Compound  System  Theory  Remark  Mean ICOHP before surface modification of the Zn–F and Zn–O backbonds that stay unbroken (surface Zn that binds 1 of the added F atoms) [eV]
a rearranged form of fluorinated wurtzite ZnO(10-10), with F, after replacing 0.7 O per nm² by 2 F each  1.34 nm² cell  r²SCAN+rVV10  from a provisional projection  -1.83